First-principles data

gas-phase reaction GeF2Cl2 → GeF2Cl + Cl; PBE0-D3(BJ); r(Ge-Cl), leaving ligand, reactant geometry 2.093 Å; total Wiberg-Mayer bond index to the leaving ligand 0.95; relaxed bond stiffness (inverse compliance) of the bond being cleaved 302 N/m; total Bader charge of the departing ligand in the reactant complex -0.49 e; ΔE_elec for dissociation into unrelaxed fragments 387 kJ/mol
gas-phase reaction GeCl3(NEtMe) → GeCl2(NEtMe) + Cl; PBE0-D3(BJ); r(Ge-Cl), leaving ligand, reactant geometry 2.146 Å; total Wiberg-Mayer bond index to the leaving ligand 0.83; relaxed bond stiffness (inverse compliance) of the bond being cleaved 235 N/m; total Bader charge of the departing ligand in the reactant complex -0.54 e; ΔE_elec for dissociation into unrelaxed fragments 378 kJ/mol